## p(2×2)-reconstructed Si(100) slab (initially adsorbate-free, tilted dimers) with F added at a surface density of 1.7 nm⁻², recoil ejection of F from the surface, outermost F coordinated to 1 Si of the surface, kicked straight out along the normal, lateral cell area 1.18 nm², 0 K
r2SCAN+rVV10 on r2SCAN geometries results
remark: the same calculation in r2SCAN missed its lab check on differences between elements' cohesive energies
neutral F removal energy at frozen geometry: 5.78 eV